At the PBEsol level, a (1 0 0) slab of zirconium copper silicide ZrCuSi₂ (No. 129) (d_slab = 5.5 Å) shows an avg. NN distance r_NN of 2.472 angstrom, a slab thickness between the outermost nuclei of 3.716 angstrom and a minimum distance between any two atoms of 2.308 angstrom. According to r²SCAN, B substituting for C (site 2 of 2) in Si2CGe (P3m1) (25% B) has an average DOS within approximately ±0.4 eV of the Fermi level of 0.137 states/eV per atom. At the rVV10 level, Ge4STeSe2 (Pm) shows an incompressibility of 27 GPa. According to HSE03, TlInP2S7 (C2) (remark: doubtful: the step to a band edge, which was taken from another method's bands, may not hold here) has a calculated largest energy gap near the Fermi level of 2.568 eV and a calculated E_gap (HOMO-LUMO) of 2.568 eV. According to r²SCAN, MgNi₂Ga intermetallic (No. 225) has an average DOS within approximately ±0.2 eV of the Fermi level of 0.590 states/eV per atom and a mean Fermi speed of 5.424 10⁵ m/s. According to PBEsol, BaSr₂CdGe₄Si (No. 8) has a calculated band-gap energy of 0.00 eV. According to PBE0, substitutional Ti on the In site (site 1 of 3) in ordered Sc₀.₅In₀.₅N (No. 156) (1-in-9 replacement) (remark: doubtful) has a net spin magnetization integrated over the cell of 0.500 Bohr magnetons and a maximum atom-resolved spin moment of 0.203 Bohr magnetons. According to r²SCAN, substitutional Ga on the Si site in ordered TaSi₀.₅Ge₀.₅ (No. 25) (1-in-8 replacement) has a lattice parameter a of 3.242 angstrom, a b of 4.050 angstrom, a lattice parameter c of 4.980 angstrom, a ⟨d_NN⟩ (dopant site, 12-fold coordination) of 2.886 angstrom and a relative change in volume per atom of 0.199 %. According to PBE, a neutral S monovacancy (site 2 of 4) in molybdenum rhenium sulfide Mo₃ReS₈ (No. 25) (24-atom supercell) has an average DOS within approximately ±0.4 eV of the Fermi level of 0.193 states/eV per atom. At the PBE+D3(BJ) level, a two-dimensional crystal of vanadium tin sulfide VSnS₄ (No. 10) (2-layer stack) shows a work function Φ of 5.99 eV. At the PBEsol+U level, a (1 0 0) slab of lithium lanthanum titanium oxide LiLaTiO₄ (No. 129) (d_slab = 9.4 Å) (remark: doubtful: it includes the strain energy of another functional's geometry) shows an E_surf of 1.08 J/m2. According to PBEsol, the (10-10) surface of Zr2NbN3 (P-3m1) (5.6 Å film) has a work function Φ of 3.24 eV. At the PET-MAD-S 1.6+D3(BJ) (machine-learned potential) level, Ti₃SnSi₄S₁₆ (No. 119) (remark: doubtful: the cell and its end members may not have kept one structure) shows an alloy formation enthalpy from the P4̄m2 parent compounds SnSiS₄ and TiSiS₄ of -3.430 meV/atom. At the optB88-vdW level, B1 zirconium monocarbide (0 0 1) (d_slab = 14.1 Å) (remark: doubtful: it includes the strain energy of another functional's geometry) shows an E_surf of 1.87 J/m2. In experiments on ZrC (Fm-3m), the mean surface energy is 0.9 J/m². According to PBEsol, a two-dimensional crystal of rhombohedral molybdenum(IV) sulfide (1 monolayer) has an EA of 4.39 eV. Experiment gives MoS2 (P63/mmc) an electron affinity of 4 eV. At the PBEsol level, a neutral Se interstitial in MgAl₂S₂Se₂ (No. 109) (relative to the pure elements, supercell of 28 atoms) shows a defect formation enthalpy ΔH_f of 1.87 eV.